First-principles data

formula; symmetry; theory; remark; DOS within ~0.2 eV of EF [states/eV per atom]; spin polarisation of the electronic states near the Fermi level [%]
tetragonal Ag2MnSnS4; I-42m, tetragonal; revPBE; doubtful; 0.066; 19.62